Relaxed structures from a DFT study of the reaction O-H* + Zr(NMe2)4 → O-Zr(NMe2)3* + HNMe2 (first ligand exchange) on amorphous HfO2 with 6.7 OH per nm²

They can include metastable forms and reference structures, such as a clean host or a free molecule. Learned potentials proposed many of the starting structures, and made any amorphous part.

A slab (C8H38Hf28N4O63Zr), relaxed in r2SCAN+rVV10 with the first 49 atoms held:
142
Lattice="11.0452 0 0 -0.3012 10.8186 0 0 0 35" pbc="T T F"
H 3.936 6.808 6
O 4.147 7.473 6.655
H 0.503 1.544 7.021
H 2.618 3.776 7.005
O 1.034 0.885 7.479
O 1.971 3.436 7.627
H 6.892 8.544 7.691
O 1.544 9.102 7.869
O 9.528 8.735 8.066
Hf 3.057 7.979 8.209
H 4.377 10.627 8.22
O 2.018 6.307 8.3
O 4.565 9.685 8.311
O 6.901 8.257 8.61
Hf -0.088 9.996 8.559
O 10.165 4.413 8.75
Hf 2.333 1.742 8.914
O 4.261 1.958 8.916
Hf 1.026 4.792 8.981
H 6.879 6.044 8.958
O 9.872 0.572 9.287
O 6.962 5.309 9.578
O 7.571 2.533 9.751
Hf 8.725 8.243 9.782
O 1.72 0.124 9.932
Hf 5.617 9.168 10.042
O 1.548 3.061 10.13
Hf 8.717 4.309 10.109
O 3.958 7.954 10.117
Hf 5.618 2.347 10.356
O 9.403 6.454 10.389
O 10.53 9.066 10.431
O 5.564 0.263 10.567
Hf 8.797 1.012 10.78
O 7.66 9.826 10.836
O 0.983 5.385 10.872
O 5.046 4.194 10.951
O 6.887 7.56 10.973
O 9.74 2.813 11.216
Hf 6.206 5.764 11.69
O 1.466 8.172 11.661
Hf 0.733 10.249 11.7
Hf -0.152 6.857 11.828
Hf 0.517 3.438 11.92
O 7.726 4.499 11.956
O 4.279 2.079 12.061
O 6.846 1.814 12.203
Hf 3.387 7.977 12.179
O 5.192 9.052 12.168
O 9.957 0.164 12.262
O 0.979 1.473 12.338
O 4.185 6.122 12.326
O 2.798 10.176 12.549
Hf 5.163 0.302 12.623
O 10.289 5.035 12.58
Hf 4.024 4.007 12.789
O 9.401 8.113 12.793
Hf 7.377 8.661 12.777
O 2.081 3.837 13.127
O 6.789 6.846 13.504
O 6.695 10.448 13.506
Hf 7.506 3.151 13.588
O 5.796 4.256 13.589
O 0.457 9.921 13.725
O 0.407 6.875 13.894
Hf 10.779 1.063 13.977
O 8.855 1.727 14.249
O -0.084 3.16 14.212
O 3.059 8.132 14.264
O 4.436 0.165 14.52
Hf 10.253 5.182 14.559
Hf 10.177 8.606 14.732
Hf 2.259 10.08 14.74
O 8.3 4.729 14.784
H 5.796 4.899 14.835
O 3.198 5.195 14.856
O 7.929 8.744 14.911
Hf 7.909 0.146 15.144
O 1.556 1.236 15.073
O 6.587 1.933 15.134
Hf 1.842 3.303 15.108
O 3.897 2.888 15.166
Hf 1.994 6.809 15.429
O 9.621 10.526 15.389
Hf 7.467 6.659 15.487
O 9.507 6.863 15.566
O 0.77 5.051 15.817
O 5.846 5.329 15.778
O 0.999 8.63 15.846
Hf 4.921 1.38 16.037
H 5.214 7.687 16.548
Hf 4.109 4.757 16.663
O 3.096 10.722 16.685
O 6.188 10.726 16.671
O 6.13 7.77 16.855
H 6.061 9.791 16.918
O 3.126 6.473 17.064
O 2.354 3.588 17.211
H 7.147 3.989 17.271
H 8.899 3.992 17.343
H 2.457 10.789 17.398
H 1.658 4.178 17.527
O 4.862 2.734 17.667
N 8.01 5.883 17.704
H 10.137 5.862 17.724
H 8.345 9.16 17.721
C 7.994 4.417 17.801
H 9.439 7.383 18.243
H 4.173 2.608 18.329
C 9.303 6.303 18.281
O 5.151 5.275 18.484
H 3.758 7.342 18.473
H 4.461 9.636 18.474
H 7.916 10.602 18.646
H 5.617 4.449 18.677
C 8.258 9.561 18.736
H 7.978 4.087 18.852
Zr 6.479 6.97 18.938
H 9.273 9.582 19.166
H 9.391 5.977 19.327
N 4.234 7.719 19.316
C 4.022 9.171 19.353
H 2.949 9.404 19.371
N 7.353 8.768 19.542
H 4.484 9.59 20.246
H 3.643 6.002 20.365
C 3.58 7.082 20.469
H 2.525 7.374 20.529
H 5.312 4.528 20.745
H 6.697 10.403 20.713
N 6.834 5.989 20.761
C 7.143 9.403 20.824
H 8.5 7.196 21.229
C 6.178 4.829 21.332
H 6.863 3.969 21.402
H 4.082 7.38 21.392
H 8.089 9.536 21.374
H 6.482 8.801 21.453
C 7.94 6.354 21.633
H 8.638 5.512 21.757
H 5.829 5.034 22.356
H 7.588 6.624 22.641

A slab (C8H38Hf28N4O63Zr), relaxed in r2SCAN+rVV10 with the first 49 atoms held:
142
Lattice="11.0452 0 0 -0.3012 10.8186 0 0 0 35" pbc="T T F"
H 3.936 6.808 6
O 4.147 7.473 6.655
H 0.503 1.544 7.021
H 2.618 3.776 7.005
O 1.034 0.885 7.479
O 1.971 3.436 7.627
H 6.892 8.544 7.691
O 1.544 9.102 7.869
O 9.528 8.735 8.066
Hf 3.057 7.979 8.209
H 4.377 10.627 8.22
O 2.018 6.307 8.3
O 4.565 9.685 8.311
O 6.901 8.257 8.61
Hf -0.088 9.996 8.559
O 10.165 4.413 8.75
Hf 2.333 1.742 8.914
O 4.261 1.958 8.916
Hf 1.026 4.792 8.981
H 6.879 6.044 8.958
O 9.872 0.572 9.287
O 6.962 5.309 9.578
O 7.571 2.533 9.751
Hf 8.725 8.243 9.782
O 1.72 0.124 9.932
Hf 5.617 9.168 10.042
O 1.548 3.061 10.13
Hf 8.717 4.309 10.109
O 3.958 7.954 10.117
Hf 5.618 2.347 10.356
O 9.403 6.454 10.389
O 10.53 9.066 10.431
O 5.564 0.263 10.567
Hf 8.797 1.012 10.78
O 7.66 9.826 10.836
O 0.983 5.385 10.872
O 5.046 4.194 10.951
O 6.887 7.56 10.973
O 9.74 2.813 11.216
Hf 6.206 5.764 11.69
O 1.466 8.172 11.661
Hf 0.733 10.249 11.7
Hf -0.152 6.857 11.828
Hf 0.517 3.438 11.92
O 7.726 4.499 11.956
O 4.279 2.079 12.061
O 6.846 1.814 12.203
Hf 3.387 7.977 12.179
O 5.192 9.052 12.168
O 9.953 0.164 12.264
O 0.977 1.471 12.337
O 4.186 6.121 12.328
Hf 5.169 0.305 12.627
O 10.286 5.035 12.575
O 2.795 10.174 12.551
Hf 4.023 4.011 12.785
O 9.4 8.112 12.794
Hf 7.379 8.659 12.773
O 2.083 3.831 13.13
O 6.787 6.844 13.501
O 6.706 10.446 13.496
Hf 7.497 3.146 13.592
O 5.786 4.251 13.61
O 0.456 9.918 13.724
O 0.406 6.872 13.891
Hf 10.775 1.062 13.977
O -0.089 3.161 14.205
O 8.854 1.732 14.264
O 3.059 8.124 14.267
O 4.45 0.136 14.522
Hf 10.248 5.181 14.553
Hf 10.181 8.604 14.732
Hf 2.26 10.071 14.736
O 8.293 4.733 14.782
H 5.794 4.907 14.863
O 3.205 5.18 14.865
O 7.923 8.74 14.913
Hf 7.903 0.145 15.141
O 1.546 1.232 15.071
O 6.568 1.898 15.094
Hf 1.831 3.299 15.113
O 3.878 2.868 15.203
Hf 1.996 6.797 15.439
O 9.617 10.522 15.388
Hf 7.471 6.665 15.479
O 9.509 6.863 15.567
O 0.761 5.051 15.812
O 5.842 5.353 15.8
O 0.998 8.624 15.843
Hf 4.909 1.37 16.046
H 5.223 7.69 16.561
Hf 4.111 4.726 16.668
O 3.078 10.743 16.68
O 6.203 10.748 16.702
O 6.139 7.771 16.868
H 6.084 9.819 16.971
O 3.093 6.442 17.088
O 2.34 3.594 17.202
H 7.172 4.013 17.238
H 8.927 4.012 17.336
H 2.723 0.07 17.367
H 1.648 4.192 17.514
O 4.959 2.813 17.574
N 8.025 5.894 17.696
H 10.151 5.899 17.744
C 8.013 4.428 17.786
H 8.346 9.149 17.795
H 5.612 2.994 18.253
C 9.303 6.326 18.293
H 9.43 7.408 18.256
H 4.354 9.55 18.3
O 5.153 5.306 18.515
H 3.759 7.279 18.573
H 7.891 10.607 18.673
H 7.981 4.095 18.834
C 8.224 9.567 18.801
Zr 6.515 6.974 18.927
H 4.567 5.089 19.245
C 3.979 9.179 19.249
H 9.378 6 19.34
H 2.9 9.377 19.287
H 9.222 9.592 19.268
N 4.245 7.741 19.365
N 7.278 8.799 19.587
H 4.463 9.716 20.063
H 5.796 4.19 20.484
C 3.654 7.231 20.609
H 2.575 7.421 20.643
H 6.543 10.478 20.643
N 6.907 5.972 20.742
H 3.819 6.158 20.714
C 6.985 9.485 20.823
C 6.431 4.688 21.217
H 7.268 4.006 21.431
H 8.318 7.4 21.387
H 6.29 8.906 21.435
H 7.892 9.65 21.426
H 4.123 7.719 21.465
C 7.854 6.477 21.725
H 8.655 5.744 21.906
H 5.863 4.786 22.156
H 7.373 6.663 22.699

A slab (C8H38Hf28N4O63Zr), relaxed in r2SCAN+rVV10 with the first 49 atoms held:
142
Lattice="11.0452 0 0 -0.3012 10.8186 0 0 0 35" pbc="T T F"
H 3.936 6.808 6
O 4.147 7.473 6.655
H 0.503 1.544 7.021
H 2.618 3.776 7.005
O 1.034 0.885 7.479
O 1.971 3.436 7.627
H 6.892 8.544 7.691
O 1.544 9.102 7.869
O 9.528 8.735 8.066
Hf 3.057 7.979 8.209
H 4.377 10.627 8.22
O 2.018 6.307 8.3
O 4.565 9.685 8.311
O 6.901 8.257 8.61
Hf -0.088 9.996 8.559
O 10.165 4.413 8.75
Hf 2.333 1.742 8.914
O 4.261 1.958 8.916
Hf 1.026 4.792 8.981
H 6.879 6.044 8.958
O 9.872 0.572 9.287
O 6.962 5.309 9.578
O 7.571 2.533 9.751
Hf 8.725 8.243 9.782
O 1.72 0.124 9.932
Hf 5.617 9.168 10.042
O 1.548 3.061 10.13
Hf 8.717 4.309 10.109
O 3.958 7.954 10.117
Hf 5.618 2.347 10.356
O 9.403 6.454 10.389
O 10.53 9.066 10.431
O 5.564 0.263 10.567
Hf 8.797 1.012 10.78
O 7.66 9.826 10.836
O 0.983 5.385 10.872
O 5.046 4.194 10.951
O 6.887 7.56 10.973
O 9.74 2.813 11.216
Hf 6.206 5.764 11.69
O 1.466 8.172 11.661
Hf 0.733 10.249 11.7
Hf -0.152 6.857 11.828
Hf 0.517 3.438 11.92
O 7.726 4.499 11.956
O 4.279 2.079 12.061
O 6.846 1.814 12.203
Hf 3.387 7.977 12.179
O 5.192 9.052 12.168
O 9.969 0.185 12.262
O 1.005 1.497 12.363
O 4.176 6.138 12.353
Hf 5.156 0.308 12.649
O 10.283 5.048 12.607
O 2.783 10.188 12.575
Hf 4.036 3.946 12.798
O 9.414 8.109 12.815
Hf 7.382 8.692 12.752
O 2.058 4.091 13.145
O 6.778 6.885 13.456
O 6.704 10.467 13.487
Hf 7.44 3.169 13.595
O 5.791 4.362 13.602
O 0.437 9.914 13.734
O 0.415 6.855 13.933
Hf 10.759 1.068 13.998
O -0.052 3.156 14.189
O 8.832 1.768 14.312
O 3.009 8.095 14.26
O 4.472 0.074 14.56
O 3.833 2.748 14.601
Hf 10.268 5.15 14.596
O 8.298 4.727 14.85
Hf 10.152 8.621 14.758
Hf 2.251 10.087 14.75
O 7.899 8.744 14.883
O 6.473 1.918 14.997
H 5.603 5.151 14.996
O 1.523 1.219 15.093
Hf 1.891 3.328 15.06
Hf 7.834 0.19 15.156
O 3.216 5.161 15.303
Hf 7.495 6.669 15.367
Hf 1.933 6.814 15.401
O 9.568 10.53 15.389
O 9.529 6.847 15.626
Hf 4.721 1.572 15.932
O 0.781 4.979 15.861
O 5.77 5.602 15.878
O 0.985 8.636 15.869
O 3.352 0.015 16.697
O 6.441 0.13 16.729
O 2.931 3.031 16.958
H 6.342 3.366 17.119
Hf 4.168 4.954 17.103
H 5.913 10.111 17.15
O 5.403 3.175 17.224
O 2.938 6.745 17.244
H 2.636 0.216 17.307
O 7.162 7.348 17.277
H 7.877 7.793 17.735
H 2.477 2.796 17.772
H 3.086 7.402 17.964
H 6.117 6.514 18.117
O 5.375 5.943 18.473
H 3.967 9.985 18.644
H 1.389 5.385 18.815
H 1.614 9.104 18.762
H 1.437 3.645 19.086
N 3.32 4.655 19.247
C 1.87 4.608 19.412
H 3.702 2.559 19.489
H 5.225 9.149 19.572
C 4.166 9.427 19.567
H 1.3 7.678 19.743
N 3.329 8.235 19.654
C 1.918 8.578 19.68
H 7.436 5.665 19.822
C 3.928 3.53 19.963
H 5.018 3.619 19.963
Zr 4.279 6.476 20.256
H 8.181 7.178 20.369
H 3.996 10.104 20.418
H 1.577 4.719 20.464
H 1.668 9.219 20.538
C 7.485 6.37 20.652
H 3.574 3.482 21
N 6.176 6.883 20.962
H 7.938 5.856 21.516
H 1.607 6.828 21.841
H 6.839 8.704 21.813
N 3.506 5.964 22.133
C 6.216 7.83 22.057
H 5.211 8.196 22.295
C 2.167 6.26 22.589
H 5.255 5.023 22.807
H 1.587 5.349 22.815
H 6.623 7.382 22.977
C 4.234 5.226 23.14
H 3.756 4.26 23.375
H 2.18 6.862 23.511
H 4.294 5.786 24.087

A slab (C8H38Hf28N4O63Zr), relaxed in r2SCAN+rVV10 with the first 49 atoms held:
142
Lattice="11.0452 0 0 -0.3012 10.8186 0 0 0 35" pbc="T T F"
H 3.936 6.808 6
O 4.146 7.474 6.655
H 0.503 1.544 7.021
H 2.618 3.776 7.006
O 1.034 0.885 7.479
O 1.971 3.436 7.627
H 6.892 8.544 7.691
O 1.544 9.102 7.87
O 9.528 8.735 8.066
Hf 3.057 7.979 8.209
H 4.377 10.627 8.22
O 2.018 6.307 8.3
O 4.565 9.685 8.312
O 6.901 8.256 8.61
Hf -0.088 9.996 8.558
O 10.165 4.413 8.75
Hf 2.333 1.742 8.914
O 4.261 1.958 8.916
Hf 1.026 4.792 8.981
H 6.879 6.044 8.958
O 9.872 0.572 9.287
O 6.962 5.309 9.578
O 7.57 2.533 9.751
Hf 8.725 8.243 9.782
O 1.72 0.124 9.932
Hf 5.617 9.168 10.042
O 1.548 3.061 10.13
Hf 8.717 4.309 10.109
O 3.958 7.954 10.117
Hf 5.618 2.347 10.356
O 9.403 6.454 10.39
O 10.53 9.066 10.431
O 5.564 0.263 10.567
Hf 8.797 1.012 10.78
O 7.66 9.826 10.836
O 0.983 5.385 10.872
O 5.046 4.194 10.951
O 6.887 7.56 10.973
O 9.74 2.813 11.216
Hf 6.206 5.764 11.69
O 1.466 8.172 11.661
Hf 0.732 10.249 11.7
Hf -0.152 6.857 11.828
Hf 0.517 3.438 11.92
O 7.726 4.499 11.956
O 4.279 2.08 12.061
O 6.846 1.814 12.203
Hf 3.387 7.977 12.179
O 5.192 9.052 12.168
O 9.972 0.17 12.245
O 0.997 1.488 12.34
O 4.18 6.117 12.343
Hf 5.194 0.297 12.644
O 10.288 5.045 12.587
O 2.788 10.172 12.552
Hf 4.035 3.974 12.798
O 9.392 8.094 12.797
Hf 7.372 8.735 12.771
O 2.074 3.97 13.147
O 6.726 6.908 13.471
Hf 7.481 3.134 13.589
O 5.795 4.277 13.61
O 6.702 10.481 13.562
O 0.445 9.891 13.719
O 0.371 6.873 13.93
Hf 10.784 1.058 13.968
O -0.077 3.162 14.191
O 2.992 8.093 14.247
O 8.861 1.738 14.263
O 4.455 0.047 14.528
Hf 10.211 5.165 14.57
Hf 10.135 8.579 14.74
Hf 2.238 10.06 14.743
O 8.268 4.72 14.767
O 7.94 8.766 14.876
O 3.866 2.837 14.995
H 5.809 4.821 14.975
O 1.561 1.23 15.051
O 6.539 1.881 15.088
Hf 1.841 3.329 15.107
O 3.204 5.224 15.089
Hf 7.957 0.207 15.271
O 9.647 10.501 15.343
Hf 7.383 6.702 15.358
Hf 1.906 6.801 15.392
O 9.429 6.83 15.64
O 0.724 5.036 15.821
O 5.893 5.256 15.898
O 0.975 8.62 15.872
Hf 4.827 1.404 15.959
H 8.55 3.32 16.46
H 10.664 2.047 16.688
O 3.057 10.749 16.688
O 6.447 7.7 16.84
O 6.158 10.702 16.85
Hf 4.167 4.711 16.863
H 5.96 9.74 16.901
O 2.354 3.535 17.194
O 2.895 6.467 17.225
N 8.763 1.4 17.348
H 2.699 0.117 17.363
H 7.186 2.848 17.428
C 8.275 2.789 17.375
H 5.877 7.181 17.426
H 10.673 0.475 17.47
C 10.217 1.462 17.506
O 4.925 2.816 17.507
H 1.649 4.106 17.526
H 3.036 6.942 18.047
H 8.569 7.932 18.068
H 9.277 9.546 18.11
H 8.707 3.351 18.215
H 10.495 1.958 18.444
H 5.289 2.369 18.372
O 4.876 5.585 18.543
C 8.773 8.784 18.724
Zr 7.609 0.454 18.934
H 5.561 5.113 19.024
H 4.485 10.502 19.025
N 7.556 9.313 19.303
H 6.505 7.497 19.515
H 9.492 8.474 19.498
H 3.739 0.975 19.612
N 5.804 1.461 19.562
C 4.721 0.499 19.755
C 6.835 8.36 20.107
H 8.686 3.129 20.17
H 6.532 3.233 20.429
N 8.822 1.047 20.519
H 5.945 8.821 20.545
C 5.766 2.476 20.607
H 4.791 2.985 20.622
H 4.727 0.061 20.764
C 9.171 2.417 20.84
H 10.256 2.589 20.77
H 7.457 7.983 20.933
H 8.928 9.948 21.279
H 10.586 0.268 21.396
C 9.491 0.169 21.462
H 5.943 2.055 21.606
H 8.872 2.676 21.867
H 9.215 0.416 22.499

A slab (C6H31Hf28N3O63Zr), relaxed in r2SCAN+rVV10 with the first 49 atoms held:
132
Lattice="11.0452 0 0 -0.3012 10.8186 0 0 0 35" pbc="T T F"
H 3.936 6.808 6
O 4.147 7.473 6.655
H 0.503 1.544 7.021
H 2.618 3.776 7.005
O 1.034 0.885 7.479
O 1.971 3.436 7.627
H 6.892 8.544 7.691
O 1.544 9.102 7.869
O 9.528 8.735 8.066
Hf 3.057 7.979 8.209
H 4.377 10.627 8.22
O 2.018 6.307 8.3
O 4.565 9.685 8.311
O 6.901 8.257 8.61
Hf -0.088 9.996 8.559
O 10.165 4.413 8.75
Hf 2.333 1.742 8.914
O 4.261 1.958 8.916
Hf 1.026 4.792 8.981
H 6.879 6.044 8.958
O 9.872 0.572 9.287
O 6.962 5.309 9.578
O 7.571 2.533 9.751
Hf 8.725 8.243 9.782
O 1.72 0.124 9.932
Hf 5.617 9.168 10.042
O 1.548 3.061 10.13
Hf 8.717 4.309 10.109
O 3.958 7.954 10.117
Hf 5.618 2.347 10.356
O 9.403 6.454 10.389
O 10.53 9.066 10.431
O 5.564 0.263 10.567
Hf 8.797 1.012 10.78
O 7.66 9.826 10.836
O 0.983 5.385 10.872
O 5.046 4.194 10.951
O 6.887 7.56 10.973
O 9.74 2.813 11.216
Hf 6.206 5.764 11.69
O 1.466 8.172 11.661
Hf 0.733 10.249 11.7
Hf -0.152 6.857 11.828
Hf 0.517 3.438 11.92
O 7.726 4.499 11.956
O 4.279 2.079 12.061
O 6.846 1.814 12.203
Hf 3.387 7.977 12.179
O 5.192 9.052 12.168
O 9.977 0.168 12.246
O 4.172 6.127 12.341
O 0.998 1.496 12.353
Hf 5.154 0.301 12.628
O 10.286 5.046 12.6
O 2.786 10.195 12.552
Hf 7.379 8.701 12.747
Hf 4.025 3.957 12.827
O 9.417 8.098 12.798
O 2.055 4.01 13.198
O 6.747 6.9 13.474
O 6.689 10.466 13.49
Hf 7.478 3.153 13.582
O 5.803 4.313 13.592
O 0.442 9.909 13.726
O 0.41 6.855 13.931
Hf 10.768 1.065 13.979
O 8.841 1.719 14.224
O -0.078 3.151 14.226
O 3.016 8.141 14.253
O 4.467 0.098 14.533
Hf 10.229 5.13 14.582
Hf 10.138 8.617 14.747
O 3.871 2.813 14.826
O 8.301 4.698 14.807
O 7.947 8.782 14.836
Hf 2.253 10.103 14.752
H 5.821 4.871 14.982
Hf 7.887 0.156 15.148
O 1.55 1.208 15.074
O 6.549 1.921 15.06
O 3.287 5.378 15.133
Hf 1.875 3.25 15.159
Hf 7.433 6.706 15.383
Hf 1.902 6.853 15.353
O 9.613 10.537 15.392
O 9.478 6.842 15.598
O 0.748 5.032 15.881
O 5.923 5.312 15.894
O 1.006 8.669 15.859
Hf 4.853 1.46 15.966
O 3.39 -0.001 16.696
O 6.48 0.022 16.694
H 9.191 2.131 16.691
Hf 4.16 4.869 16.891
O 6.698 7.665 16.964
H 6.036 9.947 17.046
O 2.588 3.553 17.083
H 9.127 3.791 17.267
H 2.743 0.134 17.395
H 0.103 0.683 17.445
O 5.19 3.028 17.42
O 2.498 6.351 17.383
C 9.474 2.786 17.532
H 6.137 3.183 17.519
H 6.102 7.196 17.573
N 10.898 2.767 17.773
H 0.191 7.956 17.935
Zr 0.95 4.531 18.115
H 2.768 6.909 18.122
C 0.297 1.454 18.204
H 9.507 7.727 18.249
H 1.372 1.478 18.404
H 8.898 2.454 18.413
O 4.85 5.948 18.45
C 10.52 7.487 18.61
N 10.737 6.064 18.682
H 10.842 1.143 19.134
H 5.394 5.603 19.16
H 8.764 5.525 19.27
H 3.068 2.57 19.358
C 9.81 5.438 19.607
H 10.625 7.954 19.603
H 10.023 4.362 19.721
N 2.031 4.327 19.878
C 3.006 3.296 20.169
H 4.016 3.719 20.306
H 9.876 5.875 20.614
H 1.307 6.104 20.738
C 2.047 5.326 20.93
H 3.036 5.808 21.006
H 2.757 2.761 21.097
H 1.832 4.88 21.913

A slab (C6H31Hf28N3O63Zr), relaxed in r2SCAN+rVV10 with the first 49 atoms held:
132
Lattice="11.0452 0 0 -0.3012 10.8186 0 0 0 35" pbc="T T F"
H 3.936 6.808 6
O 4.147 7.473 6.655
H 0.503 1.544 7.021
H 2.618 3.776 7.005
O 1.034 0.885 7.479
O 1.971 3.436 7.627
H 6.892 8.544 7.691
O 1.544 9.102 7.869
O 9.528 8.735 8.066
Hf 3.057 7.979 8.209
H 4.377 10.627 8.22
O 2.018 6.307 8.3
O 4.565 9.685 8.311
O 6.901 8.257 8.61
Hf -0.088 9.996 8.559
O 10.165 4.413 8.75
Hf 2.333 1.742 8.914
O 4.261 1.958 8.916
Hf 1.026 4.792 8.981
H 6.879 6.044 8.958
O 9.872 0.572 9.287
O 6.962 5.309 9.578
O 7.571 2.533 9.751
Hf 8.725 8.243 9.782
O 1.72 0.124 9.932
Hf 5.617 9.168 10.042
O 1.548 3.061 10.13
Hf 8.717 4.309 10.109
O 3.958 7.954 10.117
Hf 5.618 2.347 10.356
O 9.403 6.454 10.389
O 10.53 9.066 10.431
O 5.564 0.263 10.567
Hf 8.797 1.012 10.78
O 7.66 9.826 10.836
O 0.983 5.385 10.872
O 5.046 4.194 10.951
O 6.887 7.56 10.973
O 9.74 2.813 11.216
Hf 6.206 5.764 11.69
O 1.466 8.172 11.661
Hf 0.733 10.249 11.7
Hf -0.152 6.857 11.828
Hf 0.517 3.438 11.92
O 7.726 4.499 11.956
O 4.279 2.079 12.061
O 6.846 1.814 12.203
Hf 3.387 7.977 12.179
O 5.192 9.052 12.168
O 9.963 0.17 12.259
O 0.988 1.479 12.336
O 4.176 6.117 12.333
Hf 5.169 0.302 12.636
O 10.277 5.034 12.569
O 2.797 10.18 12.556
Hf 4.027 4.001 12.768
O 9.4 8.116 12.786
Hf 7.371 8.657 12.774
O 2.086 3.89 13.155
O 6.768 6.849 13.503
O 6.7 10.442 13.499
Hf 7.473 3.138 13.609
O 5.765 4.245 13.619
O 0.451 9.913 13.722
O 0.414 6.858 13.873
Hf 10.778 1.066 13.977
O -0.078 3.149 14.195
O 8.851 1.732 14.266
O 3.037 8.117 14.254
O 4.447 0.132 14.537
Hf 10.204 5.141 14.546
Hf 10.154 8.618 14.724
Hf 2.249 10.092 14.748
O 8.267 4.696 14.815
H 5.785 4.876 14.946
O 7.922 8.749 14.906
O 3.193 5.209 15.018
Hf 7.902 0.143 15.148
O 1.557 1.226 15.064
O 6.547 1.872 15.078
Hf 1.844 3.322 15.142
O 3.877 2.852 15.268
Hf 1.903 6.796 15.334
O 9.617 10.526 15.385
Hf 7.439 6.687 15.505
O 9.489 6.845 15.49
O 0.722 5.041 15.795
O 0.974 8.615 15.84
O 5.856 5.301 15.873
Hf 4.916 1.346 16.08
H 5.229 7.883 16.469
O 3.094 10.695 16.69
Hf 4.139 4.666 16.814
O 6.116 7.778 16.838
O 6.258 10.773 16.751
O 2.903 6.495 17.146
H 6.141 9.872 17.102
O 2.31 3.576 17.234
H 9.65 4.909 17.419
H 2.494 10.764 17.439
H 8.019 4.218 17.516
O 5.007 2.805 17.602
H 1.624 4.141 17.608
N 8.084 6.307 17.724
H 10.014 7.216 17.809
H 8.656 8.348 17.804
C 8.678 4.985 17.931
H 2.912 6.877 18.026
C 8.994 7.373 18.178
H 4.092 8.841 18.256
H 5.424 2.92 18.458
O 4.821 5.425 18.522
Zr 6.223 6.715 18.889
H 8.848 4.761 18.988
H 4.671 10.307 19.037
C 4.431 9.244 19.214
H 9.045 7.449 19.273
N 5.561 8.514 19.733
H 3.57 9.23 19.907
N 7.101 6.004 20.628
H 9.202 6.001 20.708
H 6.352 10.162 20.796
H 5.014 5.9 21.006
C 6.035 9.119 20.958
C 8.336 5.795 21.336
H 6.887 8.566 21.356
C 5.974 5.712 21.503
H 8.43 4.758 21.696
H 5.253 9.144 21.735
H 5.964 4.658 21.821
H 8.408 6.443 22.225
H 5.992 6.339 22.408

A slab (C6H31Hf28N3O63Zr), relaxed in r2SCAN+rVV10 with the first 49 atoms held:
132
Lattice="11.0452 0 0 -0.3012 10.8186 0 0 0 35" pbc="T T F"
H 3.936 6.808 6
O 4.147 7.473 6.655
H 0.503 1.544 7.021
H 2.618 3.776 7.005
O 1.034 0.885 7.479
O 1.971 3.436 7.627
H 6.892 8.544 7.691
O 1.544 9.102 7.869
O 9.528 8.735 8.066
Hf 3.057 7.979 8.209
H 4.377 10.627 8.22
O 2.018 6.307 8.3
O 4.565 9.685 8.311
O 6.901 8.257 8.61
Hf -0.088 9.996 8.559
O 10.165 4.413 8.75
Hf 2.333 1.742 8.914
O 4.261 1.958 8.916
Hf 1.026 4.792 8.981
H 6.879 6.044 8.958
O 9.872 0.572 9.287
O 6.962 5.309 9.578
O 7.571 2.533 9.751
Hf 8.725 8.243 9.782
O 1.72 0.124 9.932
Hf 5.617 9.168 10.042
O 1.548 3.061 10.13
Hf 8.717 4.309 10.109
O 3.958 7.954 10.117
Hf 5.618 2.347 10.356
O 9.403 6.454 10.389
O 10.53 9.066 10.431
O 5.564 0.263 10.567
Hf 8.797 1.012 10.78
O 7.66 9.826 10.836
O 0.983 5.385 10.872
O 5.046 4.194 10.951
O 6.887 7.56 10.973
O 9.74 2.813 11.216
Hf 6.206 5.764 11.69
O 1.466 8.172 11.661
Hf 0.733 10.249 11.7
Hf -0.152 6.857 11.828
Hf 0.517 3.438 11.92
O 7.726 4.499 11.956
O 4.279 2.079 12.061
O 6.846 1.814 12.203
Hf 3.387 7.977 12.179
O 5.192 9.052 12.168
O 9.985 0.161 12.245
O 4.168 6.119 12.323
O 0.993 1.493 12.35
O 2.796 10.193 12.547
Hf 5.155 0.299 12.626
O 10.33 5.037 12.679
Hf 7.381 8.704 12.742
Hf 4.036 3.994 12.783
O 9.415 8.099 12.785
O 2.088 3.917 13.161
O 6.722 6.907 13.468
O 6.693 10.464 13.485
Hf 7.484 3.144 13.586
O 5.79 4.284 13.586
O 0.46 9.91 13.728
O 0.407 6.891 13.941
Hf 10.797 1.062 13.985
O 8.87 1.722 14.184
O 3.084 8.149 14.237
O -0.042 3.137 14.304
O 4.463 0.136 14.53
O 8.22 4.741 14.743
Hf 10.186 5.087 14.713
Hf 10.159 8.595 14.73
O 7.964 8.778 14.822
Hf 2.264 10.112 14.761
H 5.792 4.887 14.939
O 3.27 5.272 15.022
Hf 7.931 0.149 15.126
O 1.607 1.209 15.064
O 6.602 1.892 15.093
O 3.958 2.857 15.125
Hf 1.925 3.276 15.139
Hf 1.96 6.86 15.299
Hf 7.402 6.704 15.368
O 9.644 10.532 15.39
O 9.458 6.852 15.628
O 0.842 5.115 15.821
O 5.87 5.323 15.857
O 1.043 8.65 15.853
Hf 4.951 1.353 16.046
H 8.738 2.469 16.625
O 3.133 10.728 16.711
O 6.248 10.726 16.684
H 10.487 2.213 16.81
Hf 4.139 4.684 16.798
O 6.584 7.713 16.903
H 6.142 9.793 16.957
O 2.365 3.598 17.134
C 9.623 2.749 17.22
N 9.815 4.198 17.185
H 7.731 4.543 17.298
O 2.627 6.311 17.292
H 5.979 7.227 17.482
H 2.525 10.814 17.452
O 5.043 2.84 17.564
H 10.605 7.2 17.735
C 8.656 4.803 17.837
H 8.747 5.892 17.876
Zr 0.774 4.72 17.988
H 2.919 6.854 18.033
H 9.473 2.374 18.242
H 5.478 2.851 18.418
O 4.818 5.648 18.441
H 2.291 1.949 18.653
H 0.63 8.234 18.678
C -0.092 7.407 18.757
H 8.534 4.451 18.874
H 5.623 5.417 18.909
H 0.831 1.106 19.235
H 10.077 7.772 19.314
C 1.518 1.949 19.422
N 0.822 3.216 19.421
N 0.474 6.22 19.362
H 1.993 1.76 20.397
H 10.184 2.429 20.448
C 10.913 3.252 20.517
H 10.364 4.195 20.527
C 1.007 6.468 20.678
H 1.786 7.247 20.669
H 1.448 5.556 21.084
H 0.224 6.81 21.372
H 0.372 3.144 21.489
